First-principles data

(O2)_i in low-density a-InGaZnO4 (ρ = 5.24 g cm⁻³) (site beside a cavity, triplet O2 when q = 0, no metal–O bond at either end) was studied in HSE06 (remark: a learned potential made the glass; not checked against measurements, and a related check on crystals missed; one site in one model), where its effective correlation energy U equals -0.95 eV.